Compound; Symmetry; System; Method; Remark; Result
a-In–Ga–Zn–O with cation ratio In:Ga:Zn = 2:1:2; -; "In atom (neighbours O at 2.10, 2.12, 2.17, 2.19 and 2.25 Å; nearest metal In at 3.24 Å; 2.22 Å from the defect) at an O vacancy (charge +1; the missing O was bonded to 2 In, 1 Ga and 1 Zn; nearest metals Zn at 1.9 Å, In at 2.2 Å, Ga at 2.4 Å, In at 2.6 Å and Zn at 3.1 Å)"; HSE06 on r2SCAN geometries; "not checked against measurements; a learned potential made the glass; it may ionize in a larger cell; this method's Ga and In couplings were 30 to 70% too small in two measured radicals; the isotropic part lacks core polarization; this form is never the stable one in HSE06"; "isotropic hyperfine parameter a for In-115 628 MHz; smallest-magnitude principal value of the ¹¹⁵In hyperfine tensor 614 MHz; intermediate-magnitude principal value of the ¹¹⁵In hyperfine tensor 616 MHz; largest-magnitude eigenvalue of the In-115 hyperfine matrix 655 MHz"
tetragonal polymorph of ZrO₂ (P42/nmc) with 6.25% of its cation sites taken by Al and 6.25% by Ta; -; on a (001) polar-phase template at 0% epitaxial strain, in its own energetically favored orientation, one Zr₂₈Al₂Ta₂O₆₄ quasirandom configuration; DFT-PBEsol; "the same calculation in r2SCAN+rVV10 missed its lab check; the tetragonal cell is distorted, and is tetragonal only on average"; "⟨ε^S⟩, static relative permittivity 42.3; zero-frequency out-of-plane permittivity, strain-clamped, with in-plane fourfold axis 51.6; ε_min^S (static, smallest principal value) 19.8; intermediate principal static dielectric constant at constant strain 46.6; ε_max^S (static, largest principal value) 60.4"
gas-phase formation of AlF₂I and HF from AlF₃ and HI by protonolysis; -; -; CCSD(T)//ωB97X-D3(BJ); "the same calculation in ωB97M-V missed its lab check on activation energies; the saddle lies below the separated products; its basis overbinds saddles with such heavy atoms, so the barrier is probably too low"; ΔH‡ (298 K, singlet path, vs. separated reactants) -0.2 kJ mol⁻¹
3-hexyne adsorbed on amorphous SiO2 with 2.1 OSiMe3 and 2.1 OH per nm²; -; undissociated, 0.69 molecules/nm²; r2SCAN+rVV10; "distant slab atoms move, so it may depend on the cell's size; one small patch, and a learned potential made the glass; the surface is metastable, as it has a lower form; at best metastable, as a reacted form is lower in r2SCAN+rVV10"; "deformation energy of the substrate 0.11 eV; deformation energy of the adsorbate 0.01 eV; interaction energy between the deformed adsorbate and the deformed surface -0.79 eV; nonlocal correlation contribution to the adsorption energy (dispersion) -0.58 eV"
CO on a suspended single layer of WSe₂; -; undissociated, 0.66 molecules/nm²; r2SCAN+rVV10; -; "deformation energy of the substrate 0.00 eV; deformation energy of the adsorbate 0.00 eV; interaction energy between the deformed adsorbate and the deformed surface -0.11 eV; nonlocal correlation contribution to the adsorption energy (dispersion) -0.08 eV; zero-point vibrational energy difference upon adsorption 0.01 eV; highest adsorbate harmonic frequency 2184 cm⁻¹"
clean GaN(101̄0) surface; -; etch step NF3(g) → 3 F (each on 1 Ga) + N (on 1 N), which frees N2 (NF3 breaking its N-F bond), lateral cell size: 0.99 nm²; transition-state theory on HSE06-D3(BJ)//r2SCAN+rVV10; not checked against measurements; "log₁₀ of the barrier-crossing rate (s⁻¹ per free site) from the gas phase at 25 °C and 1 Torr 0.2; log₁₀ of the barrier-crossing rate (s⁻¹ per free site) from the gas phase at 250 °C and 1 Torr 1.1; log₁₀ of the barrier-crossing rate (s⁻¹ per free site) from the gas phase at 600 °C and 1 Torr 1.9; log10(k/s⁻¹) for barrier crossing from the adsorbed state at 25 °C 6.7; log10(k/s⁻¹) for barrier crossing from the adsorbed state at 250 °C 9.4; log10(k/s⁻¹) for barrier crossing from the adsorbed state at 600 °C 11.0"
cyclo[CH2CHCHCHCHCH] adsorbed on Rh(111); -; -; RPBE//rev-vdW-DF2; the same calculation in rev-vdW-DF2 missed its lab check; E_f (vs. CH₄(g), H₂(g)) 6.49 eV
amorphous Ga-Zn oxide (Ga:Zn = 1:5); -; "O atom (bonded to 2 Ga and 1 Zn; 2.94 Å from the defect) at an O vacancy holding two H (charge 0; as two H on metals; the missing O was bonded to 2 Ga and 1 Zn; nearest metals Ga at 1.7 Å, Zn at 1.9 Å, Ga at 2.9 Å, Zn at 3.4 Å and Zn at 3.6 Å)"; HSE06 on r2SCAN geometries; "such values missed their lab check; a learned potential made the glass; includes a lasting rearrangement of the glass"; ¹⁷O C_Q 5.16 MHz
a-InGaZnO₄ (cooling rate 3 K/ps); -; "Zn atom (bonded to 4 O; 3.58 Å from the defect) at interstitial H (charge -1; as H on metal; nearest metals Zn at 1.8 Å, In at 2.0 Å, Zn at 2.1 Å, Ga at 3.1 Å and Ga at 3.4 Å)"; LAK on r2SCAN geometries; "such values missed their lab check; a learned potential made the glass; usually not the lowest form at this charge; includes a lasting rearrangement of the glass"; C_Q(⁶⁷Zn) -22.6 MHz
unsupported 8-cation-layer HfO₂ (100) slab cleaved from the tetragonal P42/nmc phase; -; orientation given for a 3.6 × 3.6 × 5.2 Å bulk cell, each surface carrying 1 adsorbed HF per 37 Å²; HSE06 on r2SCAN+rVV10 geometries; "not checked against measurements; it may have no barrier to the lower form; only metastable"; "γ_surf (mean of both faces, relative to the crystal and free HF at 0 K) 0.39 J m-2; E − E_ref (ref.: bulk monoclinic P21/c with isolated HF at 0 K) 266.1 meV per cation"
homogeneous gas-phase silylation step Rh(CH₂CHCH₂)(CO)₂ + Si₂H₆ → Rh(SiH₃)(CO)₂ + SiH₃CH₂CHCH₂; -; -; ωB97X-D3(BJ); -; "r(Rh–C) of the reacting bond in the first reactant 2.17 angstrom; BO_Mayer(Rh–C) of the reacting bond in reactant 1 1.51; q(Rh) (Hirshfeld, reactant 1) 0.16 e; r_Si–Si (reacting bond, reactant 2) 2.33 angstrom; Mayer bond order of the reacting Si–Si bond in the second reactant 0.95; net atomic charge of the reacting Si in reactant 2 by Hirshfeld partitioning 0.2 e"
Mo₃Al; Pm3̄n, no. 223; Va_Mo; DFT-PBEsol; the same calculation in r2SCAN missed its lab check on diffusion in compounds; "diffusion energy barrier 1.54 eV; Q (formation plus migration), stoichiometric crystal at 300 °C 4.80 eV"
tetragonal (P42/nmc) phase of HfO₂ doped with Gd on 12.5% of cation sites, with 3.12% of the O sites vacant for charge compensation; -; no applied stress, one SQS realization with cell contents Hf₂₈Gd₄O₆₂; DFT-PBEsol; "the same calculation in r2SCAN+rVV10 missed its lab check; the tetragonal cell is distorted, and is tetragonal only on average"; E − E_Pca2_1 -13.4 meV per formula unit
Mo(110) slab with an adatom; -; added Mo atom (originally bonded to 4 Mo) carrying 3 CO, in-plane supercell area: 1.75 nm2; r2SCAN+rVV10; "a state may be metastable; a structure isn't fully relaxed"; "Bader net atomic charge (NAC) of Mo 1.20 e; Q_Bader(ligands, total) -4.00 e; outward displacement of the Mo atom 0.45 angstrom; number of bonds still linking the Mo atom to the surface 0.0"
zinc blende AlN with Zn on 8.33% of the cation sites and Ta on 4.17% of the cation sites; -; stress-free, one quasi-random Al42Zn4Ta2N48 cell; HSE06 on r2SCAN+rVV10 geometries; not checked against measurements; energy above the wurtzite phase 87.4 meV per formula unit
aqueous silicon–hydrogen bond oxidation in the Si(SiH₃)₂F–H cluster model of Si with HO₂⁻ as the oxidant; -; stepwise oxidation mechanism, 3 additional explicit waters, etchant concentration 1 mol/L; r2SCAN-D4/SMD//B3LYP-D4; "this method missed its lab check; no saddle was found, so a constrained structure stands in for it"; Gibbs free energy of the first transition state (Si-O bond formation) relative to the separated reactants at 25 °C 17.1 kJ mol⁻¹
Ir; Fm3̄m, no. 225; P at a vacancy trap site, phosphorus uptake from gaseous P2 at a site bordered by 12 Ir, counting the cost of creating the vacancy; DFT (r2SCAN); not checked against measurements; "heat of solution without zero-point correction 0.31 eV; heat of solution with zero-point correction 0.31 eV"
SiClCH₃ dissociation into CH₃ and SiCl on the Si-terminated (011) surface of PtSi (lattice axes b < a < c); -; -; RPBE//rev-vdW-DF2; -; ETS − EIS, with the adsorbed reactant as initial state 1.06 eV
a-In–Ga–Zn–O with cation ratio In:Ga:Zn = 1:1:2; -; "O atom (bonded to 1 In, 1 Ga and 1 Zn; to 1 In, 1 Ga and 2 Zn without the defect; 2.39 Å from the defect) at an O vacancy (charge 0; the missing O was bonded to 1 In, 1 Ga and 2 Zn; nearest metals Zn at 1.6 Å, In at 1.9 Å, Zn at 2.3 Å, Ga at 2.5 Å and Zn at 3.2 Å)"; HSE06 on r2SCAN geometries; "such values missed their lab check; a learned potential made the glass; it may ionize in a larger cell; includes a lasting rearrangement of the glass"; ¹⁷O C_Q 3.64 MHz
dissociative electron capture by gaseous SnCl₂Br₂ to give SnClBr₂⁻ and atomic chlorine; -; -; ωB97M-V//ωB97X-D3(BJ); not checked against measurements; 0 K thermochemical limit for the reaction -0.53 eV
Si(100)-(2×1), with one Cl on each dimer atom; -; HfCl4 adsorbed, 1.18 nm² cell; r2SCAN+rVV10; not checked against measurements; ΔE_ads for the molecularly adsorbed state (negative = stable) -0.33 eV
TiB₂; P6/mmm, no. 191; Si diffusing interstitially; DFT (r2SCAN); "not checked against measurements; may not be converged with the cell's size"; E_sol of Si at the highest saddle point (μ_Si = E_bulk) 11.71 eV
gaseous RhBr3⁺; -; quartet, cation of: rhodium tribromide; ωB97X-D3(BJ); "a ground state's spin is unsure; the ion may have a lower form"; "shortest centre–ligand Rh–Br bond distance 2.225 angstrom; largest Rh–Br separation between centre and ligand 2.260 angstrom; smallest ∠(Br–Rh–Br) 106 deg; largest ∠Br–Rh–Br 149 deg"
near-interface Si dangling bond backed by three Si, HfO₂ on Si(001); -; 0.6 Å into the Si from interface 1, the upper (001) face of Si against HfO2, total charge 0, reaction: among the atoms of Si• + HF, a step that breaks Si-Si, Hf-F and O-H and forms Si-F, Si-H and O-Hf; LC-ωPBE; "one path at one site in one model; an end point may not be fully relaxed; the path dips below its end; not checked against measurements"; EFS − E(DB⁰) − E(HF, gas) -0.93 eV